First-principles data

Crystal, Space group, Case, Functional, Remark, Result
transition state of the gas-phase protolysis Ir(acac)(cod) + HCl → Ir(cod)Cl + Hacac, -, "singlet path; Hacac: acetylacetone (enol), acac: acetylacetonate, cod: 1,5-cyclooctadiene", ωB97X-D3(BJ), -, r(Ir–O) for the bond being broken 2.09 angstrom; Ir-O Mayer bond order (breaking bond) 0.57; r(H–Cl) for the bond being broken 1.50 angstrom; H-Cl Mayer bond order (breaking bond) 0.59; r_Ir–Cl (forming bond) 2.74 angstrom; Mayer bond order of the developing iridium–chlorine bond 0.33
β-ZrF4(100) with one additional formula unit of ZrF4, -, "ligand transfer F* + Hhfac → hfac* + HF, which hands hfac to the added Zr atom (originally bonded to 6 F), 1.54 nm² cell", r2SCAN+rVV10, the saddle may be that of another motion, "ZPE correction to the activation energy from the adsorbed state -0.06 eV; zero-point energy correction to the transition-state energy, relative to the separated reactants -0.04 eV"
hydrogenated amorphous silicon (a-Si:H) containing 10% hydrogen (H12Si108 supercell), -, "reaction Si-H + H2O → Si-OH + H2 of one molecule with one Si-H bond, at one 1.5 Å bond picked for a low product, with the attacked Si bonded to 1 H and 3 Si, and the leaving H to 1 Si", transition-state theory on r2SCAN+rVV10, not checked against measurements; a learned potential made the glass; some cells of the glass have a lower form; may be several orders of magnitude too high; no tunnelling or back reaction, log10(r/s⁻¹) for the per-bond rate r at 25 °C and an equilibrium gas pressure of 1 bar -14.0
Sc-doped wurtzite GaN with Sc on 50% of cation sites, -, "(0001) film at -1% biaxial strain, one quasi-random Ga24Sc24N48 cell", r2SCAN+rVV10, not checked against measurements, piezoelectrically stiffened longitudinal sound velocity along the c axis 6.75 km/s
W(110) (clean surface), -, "reaction Ta(NMe2)5 → Ta(NMe2)4* + NMe2* (Ta(NMe2)5 = pentakis(dimethylamido)tantalum), 1.13 nm² cell", optB88-vdW//r2SCAN+rVV10, r2SCAN+rVV10 missed its lab check on barriers; the adsorbed molecule has a nearly broken bond, activation barrier relative to the adsorbed state -0.03 eV
clean Si(100)-p(2×2) surface with asymmetric dimers, -, "Sn atom (bonded to 4 N) of intact adsorbed Sn(NMe2)4, coverage 0.85 per nm²", HSE06 ΔSCF on r2SCAN+rVV10 geometries, "its lab check passed, but had no case like this; its calibration, in a metal, may not carry over; at best metastable, as a reacted form is lower; less sure, as electrons probably drifted into a level that the hole pulls down", Sn 3d5/2 XPS peak position on a binding-energy scale zeroed at the adsorbate-free surface's vacuum level and calibrated with one measured line 491.69 eV
In–Sb bond cleavage in InCl2(H2O)-SbH2 (a cluster model of InSb) by HBr in aqueous solution, -, "3 further explicit waters, etchant at 1 mol/L, its parts already together, an alternative to the lowest path found, a path on which the metal first binds the new group", PBE0-D3(BJ)/SMD//B3LYP-D4, "this method missed its lab check; the metal has fewer neighbors than in many solids, so may react far more easily than its film; the metal may hold too few waters; ωB97M-V's barriers on metals are below measured ones", Gibbs free energy of activation ΔG‡ at 25 °C for the greatest climb from the reactants or any previously reached minimum 91.0 kJ/mol
"chlorinated monoclinic HfO2(-111), with 2.3 terminal Cl and 6.9 bridging Cl per nm²", -, "recoil ejection of Cl from the surface, kick along the outward normal to the Cl atom, which has 1 Cl-Hf bond to the surface and is outermost, 1.31 nm² cell at 0 K", DFT-r2SCAN, not checked against measurements, "E_removal (neutral Cl to infinite separation, unrelaxed) 5.28 eV"
ordered PtCd0.5Zn0.5, P4/mmm, -, RPBE + Boltzmann transport, the same calculation in r2SCAN missed its lab check, "a-axis phonon-limited resistivity at 295 K 4.70 μΩ cm; ρc(295 K), phonon-limited 3.17 μΩ cm; directionally averaged electron-phonon resistivity at 295 K 4.05 μΩ cm"
low-density non-crystalline InGaZnO4 (mass density 5.53 g/cm³), -, "O atom (bonded to 1 In, 1 Ga and 1 Zn; 3.69 Å from the defect) at interstitial H (charge -1; as a hydroxyl; nearest metals Ga at 2.4 Å, Zn at 2.5 Å, Ga at 2.7 Å, In at 2.9 Å and Zn at 3.0 Å)", DFT-r2SCAN, "such values missed their lab check; a learned potential made the glass; metals trap two of the electrons, and in HSE06 such forms are almost never as stable as charge +1; includes a lasting rearrangement of the glass", electric quadrupole coupling constant C_Q of the O-17 nucleus 4.88 MHz; EFG asymmetry parameter η 0.74
cluster of 4 Ta atoms on freestanding single-layer MoS2 with one S vacancy per 16 top-layer S sites, -, unreacted with the surface, HSE06+D3(BJ)//r2SCAN+rVV10, the same calculation in r2SCAN+rVV10 missed its lab check; rests on an intact structure that is metastable against reacting with the surface; the flat form isn't level, energy of the heaped or upright form less the flat-lying form 1.14 eV
*HCHO → *HCO + *H over Mo(111), -, -, harmonic transition-state theory on r2SCAN+rVV10//rev-vdW-DF2, the same calculation in rev-vdW-DF2 missed its lab check on barriers, "log10(k1/s⁻¹), forward step, T = 200 °C 8.6; log10(k1/s⁻¹), forward step, T = 300 °C 9.5; log10(k1/s⁻¹), forward step, T = 400 °C 10.1; log10 kb (s⁻¹ per site, unit coverages) at 300 °C 7.7; log10 of the reaction probability per gas-surface collision at 300 °C 0.0"
ZrCl4 adsorbate on the (0001) surface of α-quartz SiO2 with a geminal silanol coverage of 9.7 per nm², -, "coverage 0.70 per nm², intact", r2SCAN+rVV10, -, surface preparation energy (distortion to the adsorption geometry) 0.91 eV; ΔE_def of the adsorbate 1.03 eV; adsorbate-surface interaction energy E_int at the adsorbed geometry -3.12 eV; Ec^nl contribution to E_ads -0.44 eV; ZPE change on adsorption 0.03 eV; ω_max of the adsorbate (harmonic) 395 cm-1
ZB GaAs, -, "Na_i defect, charge +1, no free-carrier scattering", r2SCAN + T-matrix and Boltzmann transport, this method missed its lab check on dopants that give free carriers; the defect's scattering is probably a little low, "lattice heat conductivity for 1 × 10¹⁷ defects per cubic centimetre at room temperature 42.5 W/m-K; phonon thermal conductivity at room temperature and a defect density of 1 × 10¹⁸ cm⁻³ 42.4 W/m-K; kL (300 K, defect conc. 1e19 cm⁻³) 40.7 W/m-K; phononic thermal conductivity at room temperature with 1 × 10²⁰ defects per cubic centimeter 31.9 W/m-K; lattice part of the thermal conductivity at room temperature with 1 × 10²¹ defects per cm³ 17.2 W/m-K"
free-standing (100) slab of monoclinic (P21/c) Hf0.5Zr0.5O2 with 6 cation layers, -, "Hf and Zr in alternate planes, with 1 HF taken up on each face per 27 Å² cell", LDA on r2SCAN+rVV10 geometries, not checked against measurements; sensitive to the arrangement of H, absolute value of the vacuum-level discontinuity across the film 0.00 eV
PF3 adsorbed on Ru(0001) precovered with 3.8 N per nm², -, 1.59 nm² cell, r2SCAN+rVV10//rev-vdW-DF2, the same calculation in rev-vdW-DF2 missed its lab check on clean surfaces, E_ads (negative if bound) -2.05 eV